Calculated properties

We ran DFT-PBEsol on a neutral interstitial C atom in nickel digermanide (Fm-3m, cubic) (simulation box of 24 atoms) and found that its electronic DOS in a window of about ±0.4 eV centered on the Fermi energy is 0.401 states/eV per atom. When Mg2ScTiRh2Pt2 (P-42m) is calculated with DFT (r2SCAN), the electronic DOS in a window of about ±0.4 eV centered on the Fermi energy is 0.500 states/eV per atom. We ran DFT (r2SCAN) on CoNi$_5$Al$_9$ (R3, rhombohedral) and found that its electronic DOS in a window of about ±0.4 eV centered on the Fermi energy is 0.324 states/eV per atom and its mixing energy relative to Co$_2$Al$_3$ and Ni$_2$Al$_3$ in the P-3m1 structure is -5.361 meV/atom. When Ge on the Sn site in LaAg$_2$Sn (P6$_3$/mmc, hexagonal) (1 of 8 replaced) is calculated with DFT (r2SCAN), the electronic DOS in a window of about ±0.4 eV centered on the Fermi energy is 0.575 states/eV per atom. When a neutral Se antisite on the Te site (4-fold site) in BaTeSe (Imm2, orthorhombic) (simulation box of 36 atoms) is calculated with DFT (r2SCAN), the electronic DOS in a window of about ±0.4 eV centered on the Fermi energy is 0.171 states/eV per atom. We ran rVV10 on TaSnS$_3$Se (P3m1, trigonal) and found that its electronic DOS in a window of about ±0.4 eV centered on the Fermi energy is 0.337 states/eV per atom. We ran HSE12s on Ga$_6$N$_3$P$_2$As (Pm, monoclinic) and found that its electronic DOS in a window of about ±0.4 eV centered on the Fermi energy is 0.011 states/eV per atom. When Sn3Ge7Si2 (P3m1) is calculated with AM05 (remark: doubtful), the electronic DOS in a window of about ±0.4 eV centered on the Fermi energy is 0.193 states/eV per atom. When a neutral interstitial F atom in GeBiTe$_3$ (P-1, triclinic) (simulation box of 30 atoms) is calculated with SOGGA, the electronic DOS in a window of about ±0.4 eV centered on the Fermi energy is 0.447 states/eV per atom. When In on the Tl site in thallium monotelluride (C2/c, monoclinic) (1 of 16 replaced) is calculated with DFT-PBEsol (remark: doubtful), the electronic DOS in a window of about ±0.4 eV centered on the Fermi energy is 0.270 states/eV per atom. When a neutral K monovacancy (6-fold site) in K$_3$Mn$_2$O$_8$ (R-3m, rhombohedral) (simulation box of 26 atoms) is calculated with DFT (LDA), the electronic DOS in a window of about ±0.4 eV centered on the Fermi energy is 0.434 states/eV per atom, the spin polarisation of the electronic states near the Fermi level is 23.76 %, the total magnetization of the cell is 0.952 μB and the largest on-site spin moment is 0.322 μB. We ran DFT (r2SCAN) on Mn on the Ta site in TaPtZn$_2$ (P4mm, tetragonal) (1 of 8 replaced) and found that its electronic DOS in a window of about ±0.4 eV centered on the Fermi energy is 0.346 states/eV per atom, its spin polarisation of the electronic states near the Fermi level is -1.28 %, its total magnetization of the cell is 2.806 μB and its largest on-site spin moment is 3.621 μB. We ran r2SCAN+SOC on Na on the Pd site (site 1 of 2) in D022 NbPd$_3$ (I4/mmm, tetragonal) (1 of 27 replaced) and found that its electronic DOS in a window of about ±0.4 eV centered on the Fermi energy is 0.493 states/eV per atom. We ran r2SCAN+rVV10 on Fe on the Cr site (12-fold site) in Cr$_{23}$C$_6$ (Fm-3m, cubic) (1 of 23 replaced) and found that its electronic DOS in a window of about ±0.4 eV centered on the Fermi energy is 0.750 states/eV per atom. When W on the Zr site in Hf$_2$ZrC$_3$ (P-1, triclinic) (1 of 4 replaced) is calculated with hybrid DFT (HSE06), the electronic DOS in a window of about ±0.4 eV centered on the Fermi energy is 0.140 states/eV per atom. We ran hybrid DFT (HSE06) on beta-LiPb (Pm-3m, cubic) and found that its electronic DOS in a window of about ±0.4 eV centered on the Fermi energy is 0.289 states/eV per atom.